Calculated properties

Task: estimate the PBEsol + non-self-consistent spin-orbit coupling on rescaled r2SCAN geometries result for a free-standing 0.49 nm diameter [001] nanowire of Ta2Si (I4/mcm) (6 atoms per repeat, as Ta4Si2, 300 K, current along the wire) (remark: not checked against measurements; very sensitive to the Fermi level; run without spin, though it may be magnetic).
Answer: ballistic conductance 1.09 G₀, ballistic conductance per cross-sectional area 0.449 ×10¹⁵ S/m², ratio to the bulk's ballistic conductance per area 1.39 and ratio to the bulk's conductivity (at the same constant relaxation time) 0.750